Simulation summary

1. Co2BiCu2In (space group P3m1, no. 156): MS-B86bl average DOS within approximately ±0.2 eV of the Fermi level 0.543 states/eV per atom, degree of spin polarisation around EF -32.14 %, largest on-site spin moment 1.587 μB
2. La2Ir3Pd4 (space group Fmmm, no. 69): HSE06 average DOS within approximately ±0.2 eV of the Fermi level 0.353 states/eV per atom
3. Zr5Mn3 (space group P4/mmm, no. 123): SCAN+rVV10 average DOS within approximately ±0.2 eV of the Fermi level 0.907 states/eV per atom
4. WOs3 (space group Pmmn): r2SCAN average DOS within approximately ±0.2 eV of the Fermi level 0.763 states/eV per atom